Computed values

r2SCAN meta-GGA predicts that an added W atom in Ti2CN (I41/amd) (an ordered alloy, having taken the site of one Ti, which it pushed off) has a net Bader charge of tungsten of 1.53 e, a W site moment, m(W) of 0 Bohr magnetons, an Ω_rel of 24.5 Å3, a minimum W-N distance of 1.96 Å, a minimum W-C distance of 1.98 Å and a minimum W-Ti distance of 2.34 Å.

rev-vdW-DF2 gives the reaction Ni(CH2CHCH2)(Cp)* → Ni(Cp)* + CH2CHCH2* on Ni/Si-terminated NiSi(111) precovered with 2.6 N(CH3)2 per nm² (1.16 nm² cell) (remark: the barrier may be too high, as the path starts above the reactants' lowest state; the layer rearranges into a higher form than its reference, and a lower one may exist) a Ni–C distance in the transition state, breaking bond of 3.07 Å, a transition-state imaginary-mode wavenumber with immobile slab atoms, sign dropped of 45 1/cm, a total net Bader charge of the adsorbed species in the TS geometry of -0.86 e and a ΔZPE‡ (forward) of -0.04 eV.

harmonic transition-state theory on rev-vdW-DF2 gives the reaction Co(CO)₃(NO)* → Co(CO)₃* + NO* on Co/Si-terminated CoSi(100) precovered with 5.1 CH₃ per nm² (1.17 nm² cell) (remark: this method missed its lab check on clean surfaces' barriers; the barrier may be too high, as the path starts above the reactants' lowest state; the saddle has no imaginary mode on a rigid slab; the surface itself rearranges; the layer rearranges into a higher form than its reference, and a lower one may exist; any barrier to entering the layer is left out; may be too fast, as any rise to the separated fragments isn't counted; further bonds break past the saddle) a log10 of the reactive sticking coefficient at 300 °C, neglecting site blocking by the layer of 0.0.

HISS gives a Si dangling bond (backed by three Si, a model of the Pb1 centre) with added Br near the interface of Si₄O₅N₂ on a Si(001) substrate (1.1 Å into the Si from interface 2) (remark: one site in one model; the site was built around H, so may be tight; a lower structure may be missing; not checked against measurements) a bromine binding energy (positive when bound, relative to the free atom) for a charge-conserving reaction at q = 0 of 1.49 eV, a binding energy relative to an isolated Br atom with the Fermi level at the Si valence band maximum (positive = bound) of 1.27 eV, a binding energy E_b with respect to a free Br atom (E_F at Si mid-gap, E_b > 0 if bound) of 1.49 eV and a binding energy relative to an isolated Br atom with the Fermi level at the Si conduction band minimum (positive = bound) of 1.49 eV.

RPBE on rescaled r2SCAN geometries gives interstitial F in Ta4N5 (I4/m) (most stable site, F next to 6 N and 3 Ta, F taken from F2 gas) (remark: not checked against measurements) a heat of solution without zero-point correction of 0.78 eV and a solution energy E_sol with r²SCAN ZPE of 0.83 eV.

DD-PBE0 on HSE06 geometries predicts that the P_In-P_In complex in cubic InP (F-43m, #216) (charge -1, spin 1/2, about C1 symmetry, nucleus: P with 3 In at 2.54 to 2.56 Å and 1 P at 2.70 Å, 2.7 Å from the atom with the most spin) (remark: this charge is never the stable one; the isotropic part lacks core polarization) has a ³¹P Fermi contact hyperfine constant of 1050 MHz and a dipolar ³¹P hyperfine coupling T (A∥ = A_iso + 2T) of 33.8 MHz.

r2SCAN+rVV10 gives (Al, Ta)-codoped t-ZrO₂ (P42/nmc) with dopants on 6.25% and 6.25% of cation sites, respectively (clamped to the polar phase's (001) plane at -2% biaxial strain, in its own lowest orientation, one quasi-random Zr28Al2Ta2O64 cell) (remark: this method missed its lab check) an energy relative to the polar orthorhombic Pca2_1 film of 4.7 meV per formula unit.

r2SCAN ΔSCF on r2SCAN+rVV10 geometries predicts that an O atom (bonded to H and C, and to Cu of the surface; donating an H bond to O) of intact adsorbed EtOH on bare (111) face of Cu₂O (coverage 0.81 per nm²) (remark: not checked against measurements; another termination may be more stable; the surface is metastable, as it has a lower form; includes a rearrangement of the slab) has a ΔBE of O 1s vs. O bonded to H and C in gas-phase C2H5OH of -0.05 eV, an initial-state part of the O 1s shift (relative to O bonded to H and C in gaseous EtOH) of 2.50 eV and a final-state (screening) part of the O 1s shift (relative to O bonded to H and C in gaseous EtOH) of -2.55 eV.